AuFeOTe (#67), biaxial ε∥ = -2.25%, (001) plane | DFT-PBE | unit cell dimension a: 5.456 Å | length of lattice vector b: 5.542 Å | c-axis lattice parameter: 9.903 Å | ρ: 8.793 g cm⁻³ | mean NN distance: 2.403 Å | shortest bond length from Te to its first coordination sphere: 2.897 Å